DFT results

Crystal	Case	Theory	Remark	NQCC C_Q for ²H [MHz]	Electric field gradient asymmetry parameter
a-InGaZnO4 (cooling rate 270 K/ps)	H atom (neighbours Ga at 1.60 Å (which has 3 O); nearest O at 2.54 and 2.55 Å) at an O vacancy holding one H (charge +1; as H on metal; the missing O was bonded to 2 In and 2 Ga; nearest metals Ga at 1.9 Å, In at 2.2 Å, Ga at 2.6 Å, In at 2.8 Å and In at 3.5 Å)	HSE06 on r2SCAN geometries	such values missed their lab check, which had only other elements; a learned potential made the glass	0.066	0.13